Formula & System & Method & Remark & Result \\
\hline
the reaction HCO* → CO* + H* on Ni/Si-terminated NiSi(111) & - & optB88-vdW//rev-vdW-DF2 & not checked against measurements & energy of reaction with all species adsorbed separately 0.48 eV \\
reaction Me-amd* + O* → CH3NC(CH3)NCH2* + OH* on Ir(111) & Me-amd: N,N'-dimethylacetamidinate & r2SCAN+rVV10//rev-vdW-DF2 & not checked against measurements & energy of reaction with all species adsorbed separately -0.15 eV \\
dissociation of adsorbed AlBr$_{2}$Cl into AlBrCl* and Br* on Al-terminated Al$_{3}$Ti(110) & - & r2SCAN+rVV10//rev-vdW-DF2 & this method puts whole depositions too far uphill & energy of reaction with all species adsorbed separately 0.12 eV \\
CHCHCHCHCH(ads) → CHCHCHCHC(ads) + H(ads) on the Co(0001) surface & - & RPBE//rev-vdW-DF2 & not checked against measurements & energy of reaction with all species adsorbed separately -0.18 eV \\
CH$_{3}$CH(CH$_{3}$)NCH$_{2}$(ads) → CH$_{3}$CH(CH$_{3}$)NCH(ads) + H(ads) on the Ni(111) surface & - & rev-vdW-DF2 & not checked against measurements & energy of reaction with all species adsorbed separately -0.47 eV \\
CH$_{3}$CH$_{2}$CH(ads) → CH$_{3}$CH$_{2}$C(ads) + H(ads) on the Ru(10$\bar{1}$5) surface & - & optB88-vdW//rev-vdW-DF2 & not checked against measurements & energy of reaction with all species adsorbed separately -0.50 eV \\
a-Si$_{3}$N$_{4}$ with 4.3 NH$_{2}$/nm² and 4.3 NH/nm² & reaction Hhfac → C5HO2F6* + H* (Hhfac = hexafluoroacetylacetone (enol)), 1.16 nm² cell & optB88-vdW//r2SCAN+rVV10 & not checked against measurements; its edge-sharing tetrahedra may be unusually reactive; one patch of a glass that a learned potential made; the slab has a lower form & final-state energy with products adsorbed, relative to reactants at infinite separation -1.55 eV \\
Si$_{2}$H$_{6}$* + I* → SiH$_{3}$SiH$_{2}$* + HI* step on the (111) surface of Cu & - & r2SCAN+rVV10//rev-vdW-DF2 & not checked against measurements; an adsorbate has partly split & energy of reaction with all species adsorbed separately 1.67 eV \\
elementary step Al(CH$_{3}$)Cl* + * → AlCl* + CH$_{3}$* on Mo(110) & - & rev-vdW-DF2 & this method puts whole depositions too far uphill; a pose with a barely broken bond is lower & energy of reaction with all species adsorbed separately -0.71 eV \\
amorphous TiO$_{2}$ with 4.1×10¹⁴ OH/cm² & reaction Ru(tmm)(CO)3 → Ru(tmm)(CO)2* + CO (Ru(tmm)(CO)3 = tricarbonyl(trimethylenemethane)ruthenium) at a full inhibitor layer of acetylacetone (enol) (bound by Hacac + OH* → C5H7O2* + H2O; 2.0 per nm²), 1.46 nm² cell & optB88-vdW//r2SCAN+rVV10 & not checked against measurements; one patch of a glass that a learned potential made & final-state energy with products adsorbed, relative to reactants at infinite separation 0.19 eV; reaction energy from the separated reactants to the separated products 0.48 eV \\
reaction AlCpI2* → AlCpI* + I* on Al-terminated γ-TiAl(110) & - & optB88-vdW//rev-vdW-DF2 & this method puts whole depositions too far uphill & energy of reaction with all species adsorbed separately -0.28 eV \\
the reaction Ru(C2H4)Cl3* → RuCl3* + C2H4* on Al-terminated RuAl(100) & - & rev-vdW-DF2 & this method puts whole depositions too far uphill; the program warned about an electronic state; a bond is so stretched that an adsorbate may be little more than its pieces & energy of reaction with all species adsorbed separately 0.91 eV \\
otherwise clean silicon (001) surface with 2×1 periodicity and a single carbon atom immediately below the reaction site & reaction SiH2* → SiH* + H* (decomposition of an adsorbed fragment; the group's H moves to a surface Si atom that is bonded to its site) bridging neighbouring atoms of two dimers in one row (Si and Si), 2.36 nm² cell & RPBE//r2SCAN+rVV10 & not checked against measurements & reaction energy into the product at the optimal site identified -0.67 eV \\
MoO(NH)Cl$_{4}$(ad) → MoO(HCl)NCl$_{3}$(ad) step on the Mo/N termination of β-Mo$_{2}$N(001) & - & rev-vdW-DF2 & this method puts whole depositions too far uphill & energy of reaction with all species adsorbed separately 0.20 eV \\
the reaction MoOI* → MoO* + I* on Si-terminated Mo3Si(110) & - & r2SCAN+rVV10//rev-vdW-DF2 & this method puts whole depositions too far uphill & energy of reaction with all species adsorbed separately 0.69 eV \\
dissociation of adsorbed SiHI$_{2}$ into SiHI* and I* on Si-terminated NbSi$_{2}$(10$\bar{1}$2) & - & rev-vdW-DF2 & not checked against measurements & energy of reaction with all species adsorbed separately -0.83 eV \\
porous organosilicate glass (SiCOH) with two methyl groups to three Si (modelled as Si27C18O45H54) & reaction Si-O + NH3 → Si-NH2 + H-O of one molecule with one Si-O bond, at one 1.62 Å bond picked as typical, with the attacked Si bonded to 3 O and 1 C, and the leaving O to 2 Si at an angle of 152° to the bond & r2SCAN+rVV10 & this method missed its lab check on reaction energies; the glass is a bond-switching model & ΔE$_{rxn}$ (vs. free molecule + empty glass, negative = favourable) 0.52 eV \\
reaction SiOH* → OH* + Si* on Si-terminated hexagonal MoSi2(10-11) & - & rev-vdW-DF2 & not checked against measurements & energy of reaction with all species adsorbed separately -0.12 eV \\
hydroxylated monoclinic HfO$_{2}$($\bar{1}$11) with 2.3 terminal and 2.3 bridging OH/nm² & reaction O-Hf(NMe2)3* + O → O-Hf(NMe2)2(NMeCH2)* + OH (hydrogen abstraction by a radical; following O-H* + Hf(NMe2)4 → O-Hf(NMe2)3* + HNMe2; the grafted Hf is bonded to two O of the surface), 1.31 nm² cell & r2SCAN+rVV10 & not checked against measurements & reaction energy from separated reactants to separated products -0.80 eV; reaction energy at the most stable site found, from separated reactants to separated products -0.89 eV \\
clean W(110) surface & reaction HfCl4 → HfCl3* + Cl* at a full inhibitor layer of bis(dimethylamino)dimethylsilane (bound by SiMe2(NMe2)2 → SiC4H12N* + C2H6N*; 1.3 per nm²), 1.48 nm² cell & rev-vdW-DF2//r2SCAN+rVV10 & not checked against measurements; the inhibitors move aside, over an unknown barrier & final-state energy with products adsorbed, relative to reactants at infinite separation -0.93 eV \\
reaction Ti(CH3NCH2)(N(CH3)2)* → Ti(N(CH3)2)* + CH3NCH2* on Si-terminated TiSi(210) (axes b < c < a) & - & optB88-vdW//rev-vdW-DF2 & this method puts whole depositions too far uphill & energy of reaction with all species adsorbed separately 1.09 eV \\
amorphous SiO2 with 4.1 OH per nm², carrying the product of O-H* + Ru(EtCp)(dmpd) → O-Ru(EtCp)* + Hdmpd & reaction Ru(EtCp)* + H2 → RuH(EtCp)* + H* (with that H on an atom that held the fragment), 1.45 nm² cell & r2SCAN+rVV10 & not checked against measurements; one patch of a glass that a learned potential made; the precursor's own reaction is doubtful; the product is barely a minimum; the reference surface isn't in its lowest form; the reference surface relaxed to a lower form; the slab has a lower form & final-state energy with products adsorbed, relative to reactants at infinite separation 0.41 eV \\
bond scission in SiI$_{3}$N(CH$_{3}$)$_{2}$* to give N(CH$_{3}$)$_{2}$* and SiI$_{3}$* on ZrSi$_{2}$(021) with Si termination (axis convention c < a < b) & - & rev-vdW-DF2 & not checked against measurements & energy of reaction with all species adsorbed separately -1.38 eV \\
cleavage of a bond to Cl in SiCl$_{2}$N(C(CH$_{3}$)(NCH$_{3}$))(CH$_{3}$)* forming SiClN(C(CH$_{3}$)(NCH$_{3}$))(CH$_{3}$)* and Cl* on CsCl-type RuSi(110) terminated by a mixed Ru/Si layer & - & RPBE//rev-vdW-DF2 & not checked against measurements & energy of reaction with all species adsorbed separately 0.24 eV \\
the reaction cyclo[CCH2CH2CHCHCHCH2CH]* → cyclo[CCCH2CH2CHCHCHCH2]* + H* on Al/Ir-terminated IrAl(110) & - & r2SCAN+rVV10//rev-vdW-DF2 & not checked against measurements & energy of reaction with all species adsorbed separately -0.65 eV \\
Si(111), with one F on each top Si atom & etch step (*Si)SiF3 + H2O(g) → *SiH + SiF3(OH)(g) (H2O breaking the last Si-Si back bond; once the site has reacted with 2 F2), 1.15 nm² cell & r2SCAN+rVV10 & not checked against measurements; an adsorbed atom starts beneath the surface; may include the relief of strain in an etched pit; other bonds change too & reaction energy from separated reactants to separated products -1.53 eV; energy of reaction from infinitely separated reactants to surface-bound products prior to desorption -2.00 eV; desorption energy of the gas-phase product 0.47 eV \\
dissociation of adsorbed SiCl$_{2}$ into SiCl* and Cl* on Si-terminated TaSi$_{2}$(10$\bar{1}$2) & - & optB88-vdW//rev-vdW-DF2 & not checked against measurements & energy of reaction with all species adsorbed separately -0.60 eV \\
bare TiN(100) & reaction [C5H4N]* + MoO2Cl2 → Cl* + [C5H4N]MoO2Cl* at a full inhibitor layer of pyridine (bound by pyridine → C5H4N* + ½ H2; 4.5 per nm²), 1.78 nm² cell & r2SCAN+rVV10 & not checked against measurements & final-state energy with products adsorbed, relative to reactants at infinite separation 0.30 eV \\
surface reaction RhF$_{6}$* + H* ⟶ RhF$_{5}$* + HF* on the Al/Rh-terminated RhAl(110) slab & - & rev-vdW-DF2 & this method puts whole depositions too far uphill & energy of reaction with all species adsorbed separately -2.22 eV \\
decomposition of adsorbed CHCHC to adsorbed CHC and adsorbed CH on Co/Si-terminated CoSi(100) & - & r2SCAN+rVV10//rev-vdW-DF2 & not checked against measurements; the slab's lower magnetic state isn't used & energy of reaction with all species adsorbed separately 0.73 eV \\
amorphous-phase Al$_{3}$O$_{3}$N & reaction Al-N + H2O → Al-OH + H-N of one molecule with one Al-N bond, at one 1.89 Å bond picked as typical, with the attacked Al bonded to 2 O and 2 N, and the leaving N to 4 Al at angles of 95°, 105° and 127° to the bond & PBE0-D3(BJ) on r2SCAN+rVV10 geometries & the same calculation in r2SCAN+rVV10 missed its lab check on reaction energies; a learned potential made the glass; other bonds change too; the search is unsure in glasses with a metal; the molecule falls apart with no barrier; the attacked bond doesn't fully break & ΔE$_{rxn}$ (vs. free molecule + empty glass, negative = favourable) 0.48 eV \\
CH$_{3}$CCHCCH$_{2}$* dissociation to CH$_{2}$CCHCCH$_{2}$* + H* on Si-terminated PtSi(011) (cell axes ordered b < a < c) & - & optB88-vdW//rev-vdW-DF2 & not checked against measurements & energy of reaction with all species adsorbed separately 0.58 eV \\